Relaxed structures from a DFT study of In on S's site in free-standing monolayer 1T-HfS2

They can include metastable forms and reference structures, such as a clean host or a free molecule. Learned potentials proposed many of the starting structures, and made any amorphous part.

A slab (Hf36InS71, net moment 1 μB), relaxed in r2SCAN+rVV10:
108
Lattice="21.7999 0 0 -10.8999 18.8793 0 0 0 19" pbc="T T F"
S -0.002 4.269 7.37
S 1.824 0.989 7.475
S 19.973 0.99 7.476
S 3.74 4.268 7.512
S 18.058 4.268 7.513
S 5.476 1.056 7.647
S 16.321 1.056 7.648
S -1.86 7.379 7.621
S 1.857 7.38 7.62
S 10.899 16.69 7.615
S 9.093 1.064 7.729
S 12.705 1.065 7.729
S 7.291 4.218 7.721
S 14.506 4.218 7.722
S 5.483 7.364 7.726
S 16.315 7.364 7.727
S -3.66 10.497 7.736
S -0.001 10.505 7.693
S 3.658 10.497 7.735
S -1.826 13.635 7.737
S 1.823 13.635 7.737
S -7.273 16.736 7.677
S 7.271 16.736 7.678
S -3.632 16.774 7.707
S -0.001 16.786 7.732
S 3.63 16.774 7.707
S 10.899 4.217 7.758
S 9.093 7.356 7.792
S 12.705 7.355 7.792
S 7.282 10.488 7.78
S 10.899 10.487 7.809
S 14.516 10.488 7.78
S -5.464 13.62 7.752
S 5.462 13.62 7.753
S 9.09 13.613 7.77
S 12.708 13.613 7.771
Hf 1.877 3.179 8.648
Hf 19.921 3.179 8.65
Hf 10.899 18.785 8.847
Hf 0 6.302 8.937
Hf 3.642 0 9.024
Hf 18.158 0 9.025
Hf 7.268 -0.001 9.129
Hf 14.531 -0.001 9.129
Hf 5.464 3.147 9.098
Hf 16.333 3.147 9.1
Hf -3.64 6.309 9.086
Hf 3.64 6.309 9.084
Hf -1.815 9.446 9.125
Hf 1.813 9.446 9.124
Hf 10.899 0.002 9.17
Hf 9.086 3.151 9.184
Hf 12.712 3.151 9.184
Hf 7.268 6.298 9.198
Hf 10.899 6.298 9.234
Hf 14.531 6.298 9.198
Hf -5.451 9.441 9.203
Hf 5.448 9.44 9.202
Hf 9.083 9.44 9.248
Hf 12.715 9.44 9.248
Hf -7.263 12.579 9.217
Hf -3.632 12.589 9.182
Hf -0.001 12.59 9.162
Hf 3.631 12.588 9.183
Hf 7.262 12.579 9.217
Hf 10.899 12.583 9.239
Hf -9.064 15.712 9.166
Hf -5.445 15.735 9.151
Hf -1.816 15.734 9.168
Hf 1.813 15.734 9.168
Hf 5.443 15.735 9.151
Hf 9.062 15.712 9.167
S 3.458 2.151 10.367
S 18.34 2.15 10.368
S -1.737 5.088 10.362
S 1.737 5.088 10.361
S 0 8.303 10.497
S -9.155 17.95 10.452
S -5.504 17.876 10.538
S 5.502 17.876 10.538
S 9.154 17.949 10.453
S 7.212 2.099 10.58
S 10.899 2.096 10.62
S 14.586 2.099 10.581
S 5.39 5.22 10.556
S 9.064 5.233 10.643
S 12.735 5.233 10.643
S 16.408 5.22 10.557
S -3.595 8.344 10.581
S 3.594 8.344 10.58
S -5.437 11.539 10.64
S -1.809 11.515 10.594
S 1.808 11.515 10.594
S 5.435 11.539 10.64
S -7.271 14.726 10.626
S -3.642 14.699 10.607
S -0.001 14.685 10.612
S 3.641 14.699 10.607
S 7.27 14.726 10.626
S 10.899 14.733 10.619
S -1.836 17.844 10.592
S 1.834 17.844 10.593
S 7.243 8.377 10.656
S 10.899 8.386 10.69
S 14.556 8.378 10.657
S 9.075 11.552 10.673
S 12.723 11.552 10.673
In 0.003 2.938 11.63

A slab (Hf36InS71, net moment 1 μB), relaxed in r2SCAN+rVV10:
108
Lattice="21.7999 0 0 -10.8999 18.8793 0 0 0 19" pbc="T T F"
S -0.008 4.262 7.369
S 1.817 0.981 7.478
S 19.971 0.986 7.484
S 3.737 4.262 7.505
S 18.051 4.264 7.516
S 5.473 1.048 7.646
S -1.868 7.373 7.621
S 1.851 7.374 7.616
S 10.894 16.685 7.616
S 9.088 1.058 7.731
S 12.701 1.059 7.733
S 16.316 1.051 7.651
S 7.288 4.211 7.716
S 14.502 4.212 7.723
S 5.478 7.359 7.718
S 16.31 7.358 7.727
S -3.665 10.492 7.733
S -0.008 10.501 7.69
S 3.652 10.493 7.728
S -1.831 13.631 7.736
S 1.817 13.631 7.734
S 5.457 13.617 7.749
S -7.278 16.73 7.677
S 7.266 16.733 7.678
S -3.637 16.769 7.708
S -0.006 16.782 7.732
S 3.625 16.771 7.709
S 10.895 4.21 7.758
S 9.089 7.349 7.785
S 12.701 7.349 7.789
S 7.277 10.484 7.773
S 10.895 10.482 7.802
S 14.512 10.482 7.778
S -5.469 13.615 7.751
S 9.085 13.61 7.767
S 12.704 13.608 7.768
Hf 1.876 3.176 8.644
Hf 19.915 3.178 8.655
Hf -0.006 6.299 8.934
Hf 10.896 18.777 8.854
Hf -7.265 18.874 9.024
Hf 7.254 18.875 9.029
Hf 5.462 3.143 9.093
Hf 16.329 3.143 9.102
Hf 3.635 6.307 9.078
Hf 18.153 6.305 9.089
Hf -1.821 9.442 9.123
Hf 1.808 9.442 9.118
Hf -3.638 18.874 9.13
Hf 3.627 18.875 9.133
Hf 9.082 3.146 9.183
Hf 12.708 3.146 9.187
Hf 7.263 6.293 9.191
Hf 10.894 6.293 9.23
Hf 14.524 6.294 9.198
Hf 5.445 9.437 9.194
Hf 9.078 9.435 9.24
Hf 12.709 9.436 9.244
Hf 16.344 9.436 9.201
Hf -3.638 12.584 9.181
Hf -0.006 12.586 9.159
Hf 3.626 12.584 9.177
Hf 7.257 12.575 9.212
Hf 10.894 12.578 9.234
Hf 14.532 12.573 9.214
Hf -9.068 15.706 9.167
Hf -5.449 15.731 9.152
Hf -1.82 15.73 9.169
Hf 1.809 15.73 9.169
Hf 5.438 15.731 9.151
Hf 9.057 15.708 9.166
Hf -0.006 18.876 9.173
S 3.454 2.148 10.365
S 18.335 2.146 10.373
S -1.743 5.088 10.364
S 1.733 5.084 10.357
S 5.386 5.217 10.549
S -0.004 8.298 10.494
S -9.156 17.941 10.456
S -5.509 17.871 10.538
S 5.498 17.87 10.54
S 9.148 17.942 10.457
S 7.205 2.097 10.579
S 10.893 2.092 10.623
S 14.58 2.095 10.584
S 9.057 5.231 10.638
S 12.728 5.23 10.642
S 16.401 5.217 10.559
S -3.6 8.342 10.581
S 3.59 8.339 10.572
S 7.238 8.373 10.649
S -5.442 11.535 10.638
S -1.814 11.51 10.592
S 1.804 11.509 10.589
S 5.43 11.533 10.633
S -7.275 14.719 10.625
S -3.647 14.693 10.608
S -0.005 14.679 10.611
S 3.636 14.692 10.606
S 7.264 14.718 10.624
S 10.895 14.726 10.618
S -1.841 17.839 10.594
S 1.829 17.838 10.595
S 10.893 8.383 10.684
S 14.549 8.375 10.656
S 9.07 11.546 10.667
S 12.717 11.547 10.669
In 0.01 2.946 11.631

A slab (Hf36InS71, net moment 3 μB), relaxed in r2SCAN+rVV10:
108
Lattice="21.7999 0 0 -10.8999 18.8793 0 0 0 19" pbc="T T F"
S -0.001 4.216 7.488
S 3.773 4.283 7.53
S 18.023 4.283 7.531
S 1.793 1.027 7.559
S 20.004 1.026 7.555
S 1.858 7.37 7.649
S 10.898 16.638 7.599
S 5.473 1.065 7.68
S 16.321 1.065 7.681
S -1.862 7.37 7.653
S -0.002 10.501 7.713
S -1.825 13.636 7.747
S 1.821 13.637 7.749
S -7.274 16.739 7.703
S 7.271 16.738 7.702
S -3.633 16.779 7.73
S 3.629 16.779 7.73
S 9.09 1.068 7.758
S 12.705 1.068 7.756
S 7.296 4.221 7.764
S 10.898 4.219 7.795
S 14.5 4.221 7.764
S 5.491 7.366 7.755
S 9.093 7.354 7.823
S 12.704 7.354 7.825
S 16.306 7.365 7.754
S -3.662 10.494 7.76
S 3.659 10.494 7.759
S 7.285 10.482 7.804
S 10.899 10.48 7.839
S 14.512 10.482 7.804
S -5.466 13.62 7.767
S 5.463 13.62 7.765
S 9.089 13.603 7.784
S 12.708 13.603 7.783
S -0.002 16.787 7.755
Hf 1.973 3.234 8.706
Hf 19.825 3.234 8.702
Hf 10.9 18.669 8.841
Hf 0.001 6.326 8.98
Hf 3.672 6.353 9.128
Hf 18.126 6.353 9.128
Hf -1.815 9.457 9.146
Hf 1.812 9.457 9.145
Hf -7.256 18.874 9.055
Hf 7.253 18.872 9.051
Hf 5.503 3.145 9.151
Hf 9.096 3.149 9.221
Hf 12.698 3.149 9.221
Hf 16.292 3.146 9.151
Hf 7.282 6.302 9.246
Hf 14.515 6.303 9.247
Hf -5.458 9.457 9.23
Hf 5.455 9.457 9.23
Hf -7.256 12.569 9.237
Hf -3.628 12.592 9.198
Hf -0.002 12.592 9.181
Hf 3.624 12.592 9.198
Hf 7.255 12.569 9.237
Hf -9.043 15.676 9.191
Hf -5.437 15.732 9.167
Hf -1.814 15.731 9.189
Hf 1.809 15.731 9.189
Hf 5.434 15.732 9.167
Hf 9.042 15.675 9.192
Hf -3.629 18.872 9.159
Hf -0.002 18.875 9.196
Hf 3.624 18.872 9.157
Hf 10.899 6.301 9.274
Hf 9.086 9.439 9.282
Hf 12.711 9.44 9.281
Hf 10.899 12.571 9.265
S 3.481 2.154 10.417
S 18.317 2.152 10.413
S -1.755 5.109 10.422
S 1.756 5.111 10.42
S 0 8.317 10.531
S -9.164 17.925 10.475
S 9.16 17.926 10.472
S 7.225 2.096 10.626
S 14.573 2.096 10.625
S 5.397 5.227 10.604
S 16.4 5.226 10.601
S -3.598 8.361 10.618
S 3.598 8.362 10.617
S -1.809 11.519 10.62
S 1.807 11.519 10.621
S -3.641 14.7 10.625
S -0.001 14.686 10.631
S 3.639 14.7 10.624
S 10.899 14.726 10.635
S -1.835 17.839 10.624
S 1.833 17.839 10.623
S -5.506 17.871 10.57
S 5.504 17.872 10.569
S 10.899 2.088 10.654
S 9.068 5.23 10.689
S 12.73 5.23 10.69
S 7.243 8.387 10.688
S 10.899 8.39 10.727
S 14.555 8.387 10.689
S -5.433 11.545 10.672
S 5.43 11.545 10.669
S 9.072 11.554 10.704
S 12.726 11.554 10.703
S -7.264 14.72 10.651
S 7.262 14.72 10.65
In -0.011 2.951 11.512

A slab (Hf36InS71, net moment 1 μB), relaxed in r2SCAN+rVV10:
108
Lattice="21.7999 0 0 -10.8999 18.8793 0 0 0 19" pbc="T T F"
S 1.883 1.01 7.373
S 19.936 1.072 7.48
S -0.044 4.225 7.479
S 3.756 4.25 7.511
S 10.914 16.65 7.511
S 5.506 1.063 7.621
S 18.086 4.242 7.601
S 1.839 7.36 7.644
S -7.251 16.727 7.62
S 7.262 16.754 7.643
S 9.104 1.063 7.733
S 12.71 1.064 7.743
S 16.315 1.072 7.67
S 7.304 4.212 7.719
S -1.854 7.36 7.67
S 5.482 7.352 7.718
S -3.649 10.486 7.742
S -0.002 10.494 7.701
S 3.653 10.489 7.724
S 7.284 10.478 7.749
S -5.452 13.61 7.731
S -1.818 13.628 7.733
S 1.823 13.632 7.73
S 5.459 13.618 7.724
S 9.091 13.603 7.716
S 12.721 13.595 7.718
S -3.616 16.772 7.692
S 0.005 16.786 7.733
S 3.627 16.781 7.701
S 10.906 4.207 7.766
S 14.518 4.21 7.752
S 9.099 7.343 7.778
S 12.715 7.342 7.791
S 16.33 7.348 7.753
S 10.907 10.474 7.777
S 14.527 10.477 7.765
Hf 1.883 3.184 8.649
Hf 10.901 18.804 8.651
Hf 19.888 3.201 8.84
Hf -7.256 18.874 8.94
Hf 0.005 6.301 9.022
Hf 7.263 18.872 9.022
Hf 5.468 3.143 9.084
Hf 3.645 6.307 9.099
Hf -1.81 9.444 9.142
Hf 1.818 9.441 9.125
Hf -9.071 15.718 9.083
Hf -5.441 15.731 9.123
Hf 5.449 15.732 9.124
Hf 9.077 15.717 9.097
Hf -3.627 18.873 9.125
Hf 3.633 18.872 9.142
Hf 9.083 3.145 9.196
Hf 12.706 3.147 9.203
Hf 16.316 3.139 9.154
Hf -3.643 6.327 9.155
Hf 7.274 6.291 9.189
Hf 10.902 6.293 9.231
Hf 14.531 6.295 9.219
Hf -5.455 9.449 9.202
Hf 5.458 9.44 9.178
Hf 9.089 9.436 9.221
Hf 12.718 9.438 9.23
Hf -7.265 12.587 9.193
Hf -3.629 12.586 9.176
Hf 0.004 12.587 9.164
Hf 3.636 12.585 9.166
Hf 7.27 12.579 9.177
Hf 10.906 12.581 9.187
Hf -1.812 15.73 9.16
Hf 1.818 15.73 9.165
Hf 0.002 18.876 9.178
S 3.464 2.107 10.364
S 18.299 2.104 10.446
S -1.755 5.128 10.445
S 1.777 5.068 10.364
S -9.175 17.973 10.364
S 9.216 17.953 10.364
S 0.012 8.323 10.534
S -5.523 17.873 10.497
S 5.515 17.855 10.533
S 7.212 2.088 10.579
S 10.898 2.087 10.633
S 14.571 2.082 10.616
S 5.404 5.208 10.554
S 9.064 5.233 10.644
S 16.388 5.223 10.602
S 3.61 8.345 10.578
S -3.6 8.368 10.615
S 7.251 8.38 10.634
S -5.442 11.546 10.63
S -1.808 11.521 10.599
S 1.82 11.514 10.589
S 5.451 11.538 10.613
S 9.085 11.557 10.632
S 12.717 11.56 10.643
S -7.285 14.737 10.577
S -3.647 14.7 10.592
S 0.003 14.682 10.61
S 3.656 14.693 10.59
S 7.296 14.728 10.577
S 10.909 14.743 10.552
S -1.837 17.835 10.593
S 1.836 17.832 10.6
S 12.727 5.233 10.656
S 10.899 8.392 10.674
S 14.549 8.389 10.656
In 0.75 1.669 11.627

A slab (Hf36InS71, charge +1), relaxed in r2SCAN+rVV10:
108
Lattice="21.7999 0 0 -10.8999 18.8793 0 0 0 19" pbc="T T F"
S 1.88 1.013 7.344
S 19.936 1.072 7.447
S -0.042 4.225 7.447
S 3.757 4.254 7.499
S 10.911 16.643 7.5
S 5.507 1.069 7.597
S 18.076 4.248 7.591
S 1.843 7.36 7.624
S -7.254 16.722 7.598
S 7.265 16.75 7.626
S 9.106 1.069 7.716
S 12.711 1.07 7.73
S 16.314 1.077 7.653
S 7.307 4.216 7.708
S -1.859 7.36 7.653
S 5.485 7.353 7.708
S -3.654 10.484 7.732
S -0.003 10.494 7.691
S 3.657 10.488 7.71
S -5.456 13.606 7.718
S -1.819 13.627 7.716
S 1.823 13.632 7.713
S 5.463 13.616 7.711
S 9.092 13.599 7.711
S 12.72 13.589 7.711
S -3.616 16.772 7.677
S 0.006 16.788 7.715
S 3.628 16.782 7.691
S 10.908 4.212 7.77
S 14.516 4.214 7.75
S 9.102 7.345 7.778
S 12.715 7.344 7.796
S 16.326 7.349 7.751
S 7.288 10.477 7.752
S 10.908 10.472 7.78
S 14.524 10.474 7.772
Hf 1.88 3.183 8.619
Hf 10.901 18.806 8.615
Hf 19.89 3.201 8.8
Hf -7.256 18.873 8.91
Hf 0.005 6.302 8.997
Hf 7.262 18.871 8.998
Hf 5.467 3.145 9.066
Hf 16.318 3.139 9.144
Hf -3.642 6.325 9.144
Hf 3.645 6.306 9.083
Hf -1.811 9.444 9.125
Hf 1.818 9.441 9.103
Hf 0.004 12.587 9.146
Hf -9.073 15.718 9.067
Hf -5.442 15.731 9.1
Hf -1.813 15.731 9.139
Hf 1.818 15.73 9.146
Hf 5.45 15.732 9.105
Hf 9.079 15.718 9.085
Hf -3.628 18.874 9.099
Hf 3.633 18.873 9.124
Hf 9.082 3.146 9.185
Hf 12.706 3.148 9.197
Hf 7.274 6.291 9.181
Hf 10.902 6.293 9.233
Hf 14.531 6.295 9.22
Hf -5.455 9.449 9.199
Hf 5.458 9.44 9.169
Hf 9.088 9.437 9.223
Hf 12.718 9.439 9.235
Hf -7.266 12.588 9.189
Hf -3.63 12.587 9.163
Hf 3.637 12.585 9.151
Hf 7.271 12.58 9.171
Hf 10.906 12.581 9.184
Hf 0.002 18.877 9.161
S 3.46 2.104 10.335
S 1.773 5.065 10.337
S -9.175 17.978 10.334
S 9.218 17.96 10.337
S 18.31 2.103 10.418
S -1.749 5.119 10.417
S 5.398 5.203 10.54
S 0.013 8.321 10.511
S 10.91 14.75 10.543
S -5.524 17.874 10.47
S 5.517 17.856 10.512
S 7.209 2.084 10.552
S 10.896 2.084 10.62
S 14.572 2.078 10.596
S 9.061 5.23 10.639
S 16.395 5.219 10.596
S 3.606 8.344 10.554
S -3.595 8.367 10.597
S 7.247 8.38 10.628
S -5.439 11.548 10.622
S -1.805 11.521 10.582
S 1.818 11.513 10.57
S 5.448 11.539 10.601
S 9.083 11.56 10.63
S 12.719 11.564 10.641
S -7.283 14.742 10.554
S -3.648 14.704 10.572
S 0.002 14.683 10.581
S 3.656 14.695 10.57
S 7.293 14.731 10.556
S -1.841 17.834 10.57
S 1.837 17.83 10.581
S 12.727 5.23 10.655
S 10.898 8.392 10.669
S 14.552 8.39 10.657
In 0.762 1.646 11.656

A slab (Hf36InS71, charge +1, net moment 2 μB), relaxed in r2SCAN+rVV10:
108
Lattice="21.7999 0 0 -10.8999 18.8793 0 0 0 19" pbc="T T F"
S 1.836 1.037 7.459
S 19.976 1.074 7.528
S -0.026 4.189 7.526
S 3.784 4.275 7.504
S 10.906 16.612 7.505
S 5.499 1.073 7.634
S 18.042 4.267 7.57
S -7.263 16.726 7.634
S 9.105 1.069 7.739
S 16.318 1.073 7.678
S 7.313 4.222 7.739
S -1.854 7.357 7.678
S 1.846 7.357 7.663
S 5.493 7.356 7.744
S 0.001 10.491 7.708
S 3.658 10.486 7.742
S -5.457 13.606 7.739
S -1.817 13.627 7.733
S 1.825 13.63 7.736
S 5.465 13.615 7.743
S 9.093 13.591 7.745
S 12.716 13.582 7.74
S 7.268 16.749 7.663
S -3.62 16.774 7.691
S 0.007 16.786 7.733
S 3.632 16.779 7.709
S 12.713 1.068 7.751
S 10.907 4.214 7.785
S 14.509 4.217 7.767
S 9.102 7.346 7.811
S 12.711 7.345 7.82
S 16.319 7.352 7.767
S -3.653 10.482 7.75
S 7.289 10.475 7.777
S 10.906 10.471 7.81
S 14.52 10.473 7.784
Hf 1.973 3.24 8.669
Hf 10.897 18.697 8.674
Hf 19.808 3.248 8.8
Hf -7.238 18.863 8.948
Hf 0.002 6.305 9.024
Hf 7.257 18.872 9.026
Hf 5.523 3.151 9.103
Hf 3.663 6.343 9.126
Hf 1.815 9.449 9.136
Hf -1.808 9.451 9.145
Hf -5.429 15.725 9.123
Hf 5.442 15.728 9.137
Hf 9.056 15.681 9.127
Hf 12.749 15.667 9.105
Hf -3.615 18.865 9.123
Hf 3.628 18.866 9.146
Hf 9.106 3.144 9.21
Hf 12.701 3.146 9.217
Hf 16.286 3.138 9.167
Hf 7.286 6.303 9.229
Hf 14.524 6.299 9.246
Hf -3.659 6.353 9.167
Hf -5.458 9.453 9.217
Hf 5.462 9.452 9.203
Hf -7.253 12.569 9.211
Hf -3.623 12.586 9.177
Hf 0.005 12.589 9.168
Hf 3.632 12.586 9.177
Hf 7.263 12.57 9.203
Hf 10.901 12.564 9.229
Hf -1.807 15.727 9.159
Hf 1.817 15.727 9.168
Hf 0.006 18.87 9.177
Hf 10.905 6.297 9.264
Hf 9.092 9.434 9.257
Hf 12.716 9.434 9.264
S 3.486 2.114 10.381
S 18.294 2.12 10.437
S -1.771 5.123 10.437
S 1.789 5.079 10.385
S 9.212 17.937 10.387
S -9.169 17.951 10.382
S 0.009 8.318 10.541
S -5.518 17.87 10.503
S 5.517 17.859 10.541
S 7.219 2.083 10.594
S 10.898 2.078 10.645
S 14.567 2.078 10.627
S 5.408 5.207 10.572
S 16.391 5.221 10.611
S -3.599 8.372 10.627
S 3.608 8.353 10.604
S -5.434 11.549 10.645
S -1.806 11.522 10.603
S 1.816 11.516 10.599
S 5.443 11.542 10.637
S -7.277 14.733 10.595
S -3.645 14.701 10.593
S 0.001 14.683 10.612
S 3.651 14.695 10.6
S 7.286 14.724 10.605
S 10.911 14.739 10.574
S -1.837 17.832 10.592
S 1.836 17.83 10.604
S 9.069 5.225 10.67
S 12.728 5.226 10.68
S 7.248 8.384 10.668
S 10.9 8.391 10.71
S 14.555 8.39 10.68
S 9.079 11.557 10.668
S 12.726 11.559 10.67
In 0.738 1.68 11.541

A slab (Hf36InS71, charge +1, net moment 2 μB), relaxed in HSE06:
108
Lattice="21.8967 0 0 -10.9484 18.9631 0 0 0 19" pbc="T T F"
S 1.84 1.045 7.376
S 20.066 1.082 7.441
S -0.027 4.205 7.441
S 3.799 4.295 7.414
S 10.953 16.686 7.414
S 5.52 1.079 7.542
S 18.108 4.294 7.469
S -7.298 16.803 7.541
S 9.142 1.075 7.644
S 16.388 1.08 7.585
S 7.343 4.242 7.645
S -1.865 7.391 7.584
S 1.851 7.389 7.571
S -0.002 10.539 7.613
S 3.671 10.533 7.646
S 12.771 13.643 7.644
S -5.484 13.668 7.644
S -1.827 13.689 7.638
S 1.83 13.692 7.64
S 5.486 13.678 7.646
S -3.639 16.85 7.596
S 7.3 16.826 7.571
S 0.004 16.862 7.637
S 3.645 16.856 7.613
S 12.766 1.075 7.655
S 10.952 4.235 7.687
S 14.569 4.239 7.671
S 5.513 7.389 7.65
S 9.139 7.38 7.715
S 12.764 7.38 7.724
S 16.387 7.387 7.671
S -3.672 10.531 7.654
S 7.319 10.523 7.679
S 10.951 10.52 7.714
S 14.581 10.522 7.687
S 9.131 13.654 7.65
Hf 1.984 3.257 8.583
Hf 10.944 18.777 8.583
Hf 19.88 3.271 8.693
Hf -0.003 6.334 8.929
Hf -7.273 18.948 8.856
Hf 7.286 18.959 8.929
Hf 5.55 3.168 9.007
Hf 3.678 6.374 9.031
Hf -1.819 9.495 9.046
Hf 1.822 9.493 9.038
Hf 12.805 15.733 9.007
Hf -5.456 15.795 9.025
Hf 5.463 15.8 9.038
Hf 9.092 15.751 9.03
Hf -3.634 18.951 9.025
Hf 3.641 18.952 9.046
Hf 9.145 3.161 9.111
Hf 12.753 3.163 9.117
Hf 16.35 3.156 9.068
Hf 7.317 6.334 9.131
Hf 14.582 6.33 9.148
Hf -3.682 6.387 9.068
Hf 5.485 9.496 9.103
Hf 16.411 9.497 9.117
Hf -7.288 12.623 9.111
Hf -3.642 12.643 9.076
Hf 0.002 12.647 9.069
Hf 3.646 12.644 9.076
Hf 7.292 12.626 9.103
Hf 10.946 12.62 9.131
Hf -1.818 15.799 9.06
Hf 1.822 15.799 9.069
Hf 0.003 18.956 9.076
Hf 10.949 6.328 9.165
Hf 9.13 9.478 9.158
Hf 12.768 9.477 9.165
S 3.506 2.125 10.283
S 18.37 2.136 10.334
S -1.788 5.147 10.333
S 1.795 5.107 10.289
S -9.21 18.025 10.283
S 9.248 18.016 10.289
S 0.005 8.358 10.439
S -5.543 17.949 10.403
S 5.538 17.941 10.439
S 7.252 2.094 10.494
S 10.944 2.089 10.542
S 14.626 2.09 10.526
S 5.431 5.233 10.473
S 16.458 5.247 10.508
S -3.62 8.413 10.526
S 3.622 8.394 10.503
S -5.461 11.601 10.542
S -1.818 11.575 10.5
S 1.822 11.569 10.496
S 5.464 11.595 10.533
S -0.001 14.75 10.509
S -7.311 14.797 10.494
S -3.664 14.767 10.49
S 3.665 14.761 10.496
S 7.315 14.789 10.503
S 10.957 14.804 10.473
S -1.847 17.913 10.49
S 1.841 17.911 10.5
S 9.107 5.251 10.568
S 12.781 5.251 10.577
S 7.278 8.424 10.565
S 10.945 8.43 10.608
S 14.616 8.43 10.577
S 9.116 11.609 10.565
S 12.779 11.611 10.567
In 0.801 1.646 11.624

A slab (Hf36InS71, net moment 1 μB), relaxed in HSE06:
108
Lattice="21.8967 0 0 -10.9484 18.9631 0 0 0 19" pbc="T T F"
S -0.001 4.294 7.326
S 1.84 0.988 7.428
S 20.057 0.989 7.428
S 3.744 4.28 7.466
S 18.153 4.28 7.468
S 5.501 1.059 7.602
S 16.396 1.059 7.601
S -1.864 7.411 7.577
S 1.863 7.411 7.576
S -7.302 16.814 7.629
S 7.302 16.814 7.627
S 10.949 16.781 7.563
S 9.133 1.067 7.681
S 12.763 1.067 7.681
S 7.321 4.234 7.67
S 10.948 4.232 7.703
S 14.576 4.234 7.67
S 5.505 7.394 7.673
S 9.132 7.386 7.732
S 12.765 7.386 7.733
S 16.393 7.394 7.675
S -3.672 10.543 7.688
S 3.672 10.543 7.687
S 7.313 10.535 7.72
S 10.949 10.534 7.747
S 14.584 10.535 7.722
S 0 10.551 7.65
S -5.485 13.682 7.702
S -1.831 13.696 7.692
S 1.831 13.696 7.691
S 5.485 13.682 7.7
S 9.131 13.677 7.71
S 12.766 13.677 7.711
S -3.647 16.849 7.662
S 3.647 16.849 7.661
S 0 16.86 7.689
Hf 1.868 3.18 8.616
Hf 20.028 3.18 8.618
Hf 10.949 18.888 8.816
Hf 0 6.325 8.897
Hf 3.655 0 8.977
Hf 18.242 0 8.975
Hf 5.484 3.161 9.043
Hf 16.413 3.161 9.043
Hf -3.653 6.332 9.031
Hf 3.653 6.332 9.029
Hf 7.3 0 9.082
Hf 10.948 0.002 9.12
Hf 14.597 0 9.081
Hf 9.126 3.165 9.127
Hf 12.771 3.165 9.128
Hf 7.3 6.325 9.137
Hf 14.597 6.325 9.138
Hf -5.475 9.483 9.144
Hf -1.823 9.486 9.078
Hf 1.823 9.486 9.077
Hf 5.475 9.483 9.143
Hf -3.649 12.644 9.131
Hf 0 12.645 9.115
Hf 3.649 12.644 9.129
Hf -9.108 15.787 9.103
Hf -5.471 15.805 9.101
Hf -1.824 15.804 9.12
Hf 1.824 15.804 9.119
Hf 5.471 15.805 9.099
Hf 9.108 15.787 9.102
Hf 10.949 6.326 9.17
Hf 9.125 9.482 9.182
Hf 12.772 9.482 9.182
Hf -7.297 12.636 9.156
Hf 7.297 12.636 9.154
Hf 10.948 12.641 9.172
S 3.477 2.158 10.319
S 18.419 2.157 10.319
S -1.747 5.112 10.314
S 1.748 5.112 10.313
S 0.001 8.341 10.447
S -9.193 18.022 10.404
S 9.192 18.022 10.403
S 7.244 2.112 10.524
S 14.653 2.111 10.524
S 5.416 5.242 10.496
S 16.48 5.242 10.498
S -3.615 8.379 10.525
S 3.615 8.379 10.523
S -1.818 11.566 10.542
S 1.819 11.565 10.541
S -1.843 17.923 10.541
S 1.843 17.923 10.54
S -5.528 17.953 10.486
S 5.528 17.953 10.484
S 10.948 2.107 10.56
S 9.105 5.258 10.579
S 12.791 5.257 10.579
S 7.279 8.415 10.589
S 10.948 8.424 10.622
S 14.618 8.415 10.59
S -5.464 11.589 10.579
S 5.464 11.589 10.578
S 9.118 11.602 10.604
S 12.778 11.602 10.605
S -7.308 14.789 10.565
S -3.66 14.762 10.552
S 0 14.75 10.56
S 3.66 14.762 10.551
S 7.308 14.789 10.564
S 10.948 14.796 10.552
In 0.003 2.965 11.674
